Ga4AlP5 [I-4m2] / DD-r²SCANH / strong-absorption onset (α = 10 μm⁻¹): 3.545 eV / optical reflectance for 589 nm light: 26.49 % / real refractive index (589 nm): 3.121 / extinction coefficient at 589 nm: 0.000 / extinction coefficient at 193 nm: 2.922